Computed values

Ti₃Ta₂NbGe₄ [No. 38], biaxially strained by +2% in the (001) plane
functional: r2SCAN
maximum distance from Nb to its first-shell neighbors: 2.755 Å
out-of-plane strain normal to (001): -1.310 %

Nb5Cr [Cmmm], +2% biaxial strain in the (001) plane
functional: r2SCAN
maximum distance from Nb to its first-shell neighbors: 3.524 Å
out-of-plane strain normal to (001): -2.072 %

La3NbO7 [Cmcm], +0.8% uniaxial strain along [010]
functional: HSE06
maximum distance from Nb to its first-shell neighbors: 1.994 Å
average lateral strain: -0.162 %

Li₄Nb₄SO₇ [No. 8], biaxially strained by +2.25% in the (001) plane
functional: r2SCAN
maximum distance from Nb to its first-shell neighbors: 2.451 Å
out-of-plane strain normal to (001): -0.899 %